Q: What does RPBE//r²SCAN+rVV10 give for the reaction AlCl3(g) + H* → AlCl2* + HCl(g) (exchange with a surface group; the molecule's Cl atom bonds to the surface group's H atom, and the rest of the molecule stays on the surface) at a surface N atom on H-terminated InN(000-1) (3/4 ML H, 1.30 nm² supercell) (remark: not checked against measurements)?
A: The forward reaction barrier from the adsorbed state is 2.63 eV, the transition-state energy relative to the separated reactants is 0.23 eV, the Ea,rev (from an intermediate) is 0.36 eV and the overall energy barrier including desorption (largest rise from any state to a later one) is 2.63 eV.

Task: estimate the HSE06-D3(BJ)//r²SCAN+rVV10 result for the reaction In-O-H* + SiMe3(NMe2) → In-O-SiMe3* + HNMe2 (next cycle's ligand exchange; following O-H* + InMe3 → O-InMe2* + CH4 and then O-InMe2* + H2O → O-InMe(OH)* + CH4 and then O-InMe(OH)* + H2O → O-In(OH)2* + CH4; the grafted In is bonded to one O and one OH of the surface) on α-cristobalite SiO2(101) at a hydroxyl coverage of 4.9 nm⁻² (one OH per silanol Si) (simulation cell of area 1.63 nm²) (remark: the starting surface has a lower form).
Answer: theoretical gap between the highest occupied and lowest unoccupied levels of the unreacted thin slab (surface states included) 6.17 eV, pre-reaction HOMO level of the slab relative to E_vac -8.52 eV, vacuum-aligned lowest empty level of the slab before the surface reaction -2.35 eV, theoretical energy gap of the reacted thin slab including surface states once any gaseous product has left 5.66 eV, highest occupied level of the slab relative to the vacuum level after the reaction and removal of any gaseous product -7.66 eV and position of the reacted slab's lowest empty electronic state relative to E_vac after release of any product gas -2.01 eV

Q: What does rev-vdW-DF2 give for an ordered monolayer of the phosphonic acid C11H25O4P (R-PO(OH)2 → RPO3H* + ½ H2, R = 11-hydroxyundecyl) on adsorbate-free Au(111) surface (molecules packed at 3.92 per nm², 2 to a cell) (remark: without the herringbone reconstruction)?
A: The gauche defect count of the molecular tails is 0 per cell, the average number of bonds formed with the substrate is 2 per molecule and the bond length ⟨r(O_mol–Au_surf)⟩ is 2.31 Å.

Q: What does r²SCAN+rVV10 give for B2H6 adsorbed on hydroxylated monoclinic HfO2(001), with 7.6 bridging OH per nm² (coverage 0.95 per nm², intact) (remark: not checked against measurements; at best metastable, as a reacted form is lower in r2SCAN+rVV10)?
A: The adsorption energy, defined as E(adsorbate/surface) − E(surface) − E(free adsorbate) is -0.43 eV.

Q: What does optB88-vdW//rev-vdW-DF2 give for cyclo[CH(SiI2)CHCHCHCH]* → cyclo[CH(SiI)CHCHCHCH]* + I* on the Si/Ti-terminated C54-TiSi2(131) surface (axes a < b < c) (remark: the same calculation in rev-vdW-DF2 missed its lab check)?
A: The activation energy (Ea) relative to the adsorbed reactant state is 0.25 eV.

Q: What does RPBE//r²SCAN+rVV10 give for the reaction TaCl5 → TaCl4* + Cl* (dissociative adsorption) on bare Al(111) (1.10 nm² cell) (remark: not checked against measurements)?
A: The adsorption energy prior to reaction, negative for binding is 0.11 eV, the product energy referenced to the separated reactants is -0.25 eV and the reaction energy at the most stable site found, from separated reactants to product is -0.50 eV.

Q: What does hybrid DFT (HSE06) give for the (O_i–O_i) defect complex in hexagonal La2O3 (charge -1, spin 1/2, about C1 symmetry, nucleus: O with 6 O at 2.41 to 2.65 Å and 6 La at 2.53 to 2.72 Å, part of the defect and with the most spin) (remark: this charge is never the stable one)?
A: The PAW-sphere p spin population of the atom is 0.630 electrons.

Q: What does DFT-PBEsol give for the band of the torsion of CH3 bonded to three Ru (one mode per cell) at the reacting site before the step Me* → CH2* + H* (earlier: Me is adsorbed alone) on bare ruthenium (0001) substrate (simulation cell of 1.0 nm²) (remark: such values missed their lab check in r2SCAN+rVV10)?
A: The harmonic vibrational frequency is 500 cm^-1.

Task: estimate the r²SCAN+rVV10//rev-vdW-DF2 result for the reaction CHCCHC* → 2 CHC* on Ni/Si-terminated NiSi(010) (axes b < a < c) (remark: not checked against measurements; the surface itself rearranges).
Answer: reaction energy for separately adsorbed reactants and products 0.36 eV

Q: What does rev-vdW-DF2 give for AlH3(N(CH3)3) adsorbed on Al-terminated γ-TiAl(110) precovered with 3.7 N(CH3)2 per nm² (A = 1.37 nm²) (remark: the layer rearranges into a higher form than its reference, and a lower one may exist; an adsorbed state may be short-lived)?
A: The shortest Al-Al bond length at the adsorbate/surface interface is 2.57 Å, the nearest surface Ti distance from adsorbate Al is 2.65 Å, the nearest surface Ti distance from adsorbate H is 1.88 Å, the nearest surface Al distance from adsorbate H is 1.76 Å, the r(Al–N) within the adsorbate is 2.09 Å and the r_max(C–N), adsorbate-internal bonds is 1.49 Å.

Task: estimate the RPBE on rescaled r²SCAN geometries result for a free-standing [0001] nanowire (d = 0.63 nm) of Al3Ir (space group No. 194) (wire stoichiometry Al12Ir4, 16 atoms in the 1D unit cell) (remark: partly reconstructed from the ideal cut).
Answer: smeared DOS at EF (Fermi level inside the gap) 0.323 states/(eV atom)

Task: estimate the ωB97M-V//ωB97X-D3(BJ) result for gaseous SbCl2(NEt2) (name: dichloro(diethylamido)antimony) (remark: not checked against measurements; the ion is at best metastable).
Answer: IE_ad 7.94 eV